Calculated properties

crystal & system & method & result \\
\hline
substitutional As atom in the top layer of Ru(10$\bar{1}$1) & - & rev-vdW-DF2 & h_As above the clean-surface top atomic plane 0.12 Å; off-center displacement of As 0.14 Å; As–Ru nearest-neighbour distance 2.64 Å; Bader charge on As -0.16 e; maximum host-atom displacement Δr$_{max}$ 0.05 Å \\
substitutional As at the Ti site 0.4 Å below the Si/Ti-terminated TiSi(210) surface & cell axes ordered b < c < a & rev-vdW-DF2 & h_As above the clean-surface top atomic plane -0.39 Å; off-center displacement of As 0.57 Å; As–Si nearest-neighbour distance 2.40 Å; As–Ti nearest-neighbour distance 2.70 Å; Bader charge on As -0.53 e; maximum host-atom displacement Δr$_{max}$ 0.23 Å \\